crystal	system	method	remark	Fermi level above the monoclinic HfO2 VBM at which charge states +1 and 0 have equal formation energy [eV]	(+1/0) charge-state transition energy measured downward from the bottom of the monoclinic HfO2 conduction band [eV]	(+1/0) charge transition level above the VBM of amorphous SiO2 [eV]	trap depth below the conduction band of amorphous SiO2, +1/0 transition [eV]
O atom in an interstitial position near the boundary between monoclinic HfO2(001) and amorphous SiO2	2.1 Å into the monoclinic HfO2 from interface 1, bonded to 1 O at charge +2, bonded to 1 Hf + 2 Si at charge -2	HSE06 hybrid DFT	one site in one model; a metastable level; includes a wider rearrangement of the stack; the defect moves or rebonds away from this site; not converged with the cell's size; its depth differs with its charge; this method missed its lab check	1.19	4.50	1.73	5.74